Calculated properties

Formula  System  Functional  Remark  Thermochemical threshold energy at 0 K [eV]
the gas-phase ion-pair formation e⁻ + SiFBrI2 → SiFBrI⁺ + I⁻ + e⁻  -  ωB97M-V//ωB97X-D3(BJ)  not checked against measurements  7.76
the gas-phase ion-pair formation e⁻ + MoO(OMe) → MoO⁻ + OCH3⁺ (rearranged) + e⁻  -  ωB97M-V//ωB97X-D3(BJ)  not checked against measurements; a ground state's spin is unsure  10.45
gas-phase dissociative electron attachment e⁻ + GeH2Me2 → GeHMe2 + H⁻  -  B2GP-PLYP-D3(BJ)//ωB97X-D3(BJ)  not checked against measurements  3.04
gas-phase dissociative ionization e⁻ + InCl(NMe2) → InCl + NMe2⁺ + 2 e⁻  -  CCSD(T)//ωB97X-D3(BJ)  not checked against measurements; a ground state's spin is unsure; the ion is taken intact, though it has a lower isomer  9.44
the gas-phase dissociative electron attachment e⁻ + HNMe2 → CH2NHMe⁻ + H  parent molecule: dimethylamine  B2GP-PLYP-D3(BJ)//ωB97X-D3(BJ)  not checked against measurements  4.39
gas-phase electron–SnHF₂ collision process yielding the SnF₂⁺ fragment ion, a neutral H atom and 2 free electrons  -  B2GP-PLYP-D3(BJ)//ωB97X-D3(BJ)  not checked against measurements  11.81
gas-phase dissociative ionization e⁻ + AlCl2(OSiMe3) → AlCl2 + OSiMe3⁺ (rearranged) + 2 e⁻  -  PBE0-D3(BJ)//ωB97X-D3(BJ)  not checked against measurements  11.48
the gas-phase dissociative ionization e⁻ + ZrCl4(NCMe) → ZrCl3(NCMe) + Cl⁺ + 2 e⁻  NCMe: acetonitrile  B2GP-PLYP-D3(BJ)//ωB97X-D3(BJ)  not checked against measurements  17.63
the gas-phase dissociative electron attachment e⁻ + CHCl=CHCl → CHCl⁻ + CHCl  parent molecule: (Z)-1,2-dichloroethylene  B2GP-PLYP-D3(BJ)//ωB97X-D3(BJ)  not checked against measurements; a ground state's spin is unsure  5.46
gas-phase dissociative electron attachment e⁻ + BCl2(dmp) → BCl(dmp) + Cl⁻  dmp: 3-dimethylaminopropyl  r2SCAN-D4//ωB97X-D3(BJ)  not checked against measurements  1.31
the gas-phase dissociative ionization e⁻ + i-C3F7 → CF3CCF3 + F⁺ + 2 e⁻  parent molecule: heptafluoroisopropyl radical  PBE0-D3(BJ)//ωB97X-D3(BJ)  not checked against measurements  22.50
the gas-phase dissociative ionization e⁻ + TiOBr → TiO + Br⁺ + 2 e⁻  -  CCSD(T)//ωB97X-D3(BJ)  not checked against measurements; some of this molecule's thresholds have a large triples correction  15.69
gas-phase dissociative ionization e⁻ + APTES → CH3CH2OSi(CH2CH2)(OCH2CH3)2 + CH2NH2⁺ + 2 e⁻  parent molecule: (3-aminopropyl)triethoxysilane  r2SCAN-D4//ωB97X-D3(BJ)  not checked against measurements  9.45
gas-phase EI fragmentation pathway H₂NCH₂CH₂NH₂ + e⁻ → NH₂CH₂CH₂NH + H⁺ + 2e⁻  parent molecule: ethylenediamine  CCSD(T)//ωB97X-D3(BJ)  -  17.81
gas-phase dissociative electron attachment e⁻ + nPr → C2H4 + CH3⁻  parent molecule: propyl radical  PBE0-D3(BJ)//ωB97X-D3(BJ)  not checked against measurements  1.25
gas-phase dissociative ionization e⁻ + Ti(NMe2)3 → Ti(NMe2)2⁺ + NMe2 + 2 e⁻  -  PBE0-D3(BJ)//ωB97X-D3(BJ)  not checked against measurements  9.16
gas-phase dissociative electron attachment e⁻ + GaHEt → GaEt + H⁻  -  CCSD(T)//ωB97X-D3(BJ)  not checked against measurements  0.89
gas-phase EI fragmentation pathway RuI₄ + e⁻ → RuI₃ + I⁺ + 2e⁻  -  CCSD(T)//ωB97X-D3(BJ)  not checked against measurements; includes a large, rough spin-orbit shift  11.98
reaction OsOCl₂(g) + e⁻ → OsCl₂(g) + O⁻(g)  -  CCSD(T)//ωB97X-D3(BJ)  not checked against measurements; some of this molecule's thresholds have a large triples correction  4.33
formation of the SiBr₂⁺/Cl⁻ ion pair in electron collisions with free SiClBr₂ molecules  -  PBE0-D3(BJ)//ωB97X-D3(BJ)  not checked against measurements  8.59
gas-phase ion-pair formation e⁻ + PdCp(OH) → PdCp⁺ + OH⁻ + e⁻  -  ωB97M-V//ωB97X-D3(BJ)  not checked against measurements; a ground state's spin is unsure  7.79
gas-phase DEA reaction NH₂OH + e⁻ → HONH⁻ + H  parent molecule: hydroxylamine  ωB97M-V//ωB97X-D3(BJ)  not checked against measurements  3.54
gas-phase dissociative electron attachment e⁻ + Rh(hfac) → Rh + hfac⁻  hfac: hexafluoroacetylacetonato  B2GP-PLYP-D3(BJ)//ωB97X-D3(BJ)  not checked against measurements; a ground state's spin is unsure; an atom's spin-orbit lowering may be too small  -0.29
the gas-phase dissociative electron attachment e⁻ + SiBr(NMe2)3 → SiBr(NMe2)2 + NMe2⁻  -  ωB97M-V//ωB97X-D3(BJ)  not checked against measurements  3.77